formula & symmetry & theory & volume [Å³ per atom] \\
\hline
CsBaF$_3$ & R3c, #161 & r²SCAN & 24.9 \\